With MACE-MPA-0 (machine-learned potential), we obtain for AlCdCoRh (space group F4̄3m, No. 216) an E_f of -0.25 eV/atom.
With HSE06, we obtain for CdZrF₆ (cadmium hexafluorozirconate) (space group R3̄, No. 148) (remark: doubtful: it includes the strain energy of another functional's geometry) an E_f of -3.36 eV/atom.
Calculations on AuBa₄Cu₂ (space group P1, No. 1) (P1 configuration) with SevenNet-l3i5 (machine-learned potential) yield an E_f of -0.23 eV/atom.
With LDA, we obtain for AuI₄O₁₂Rb (space group C2, No. 5) (remark: doubtful: it includes the strain energy of another functional's geometry) an E_f of -0.50 eV/atom.
Calculations on LaYFe2CGe2 (space group Cm) with optB88-vdW (remark: doubtful: it includes the strain energy of another functional's geometry) yield an E_f of -0.63 eV/atom.
With LDA, we obtain for S₆Ti₂W (space group P6̄m2, No. 187) an E_f of -1.39 eV/atom.
With r2SCAN, we obtain for NbPd₂ (space group Immm, No. 71) an E_f of -0.45 eV/atom.
With r2SCAN, we obtain for In3PAsSb (space group P3m1) an E_f of -0.29 eV/atom.
With SCAN, we obtain for BaCu₂SiTe₄ (space group I222, No. 23) (remark: doubtful: it includes the strain energy of another functional's geometry) an E_f of -0.51 eV/atom.
Calculations on In₃S₄ (space group P4̄3m, No. 215) with PET-OMat-S (machine-learned potential) yield an E_f of -0.48 eV/atom.
Calculations on Sr2RhCoSi2 (space group P-4m2) with LDA (remark: doubtful: it includes the strain energy of another functional's geometry) yield an E_f of -0.67 eV/atom.
With rev-vdW-DF2, we obtain for As₂BaF₈ (space group C2/m, No. 12) an E_f of -2.61 eV/atom.
Calculations on NiPtRu₄Ta₂ (space group P4/mmm, No. 123) with r2SCAN yield an E_f of -0.38 eV/atom.
Calculations on BaPdZn₃ (space group Pm3̄m, No. 221) with HSE06 yield an E_f of -0.40 eV/atom.
With r2SCAN, we obtain for AgNi₇ (space group Fmm2, No. 42) (remark: doubtful: it includes the strain energy of another functional's geometry) an E_f of 0.19 eV/atom.
Calculations on PdSnS (space group Pca21) with r2SCAN yield an E_f of -0.55 eV/atom.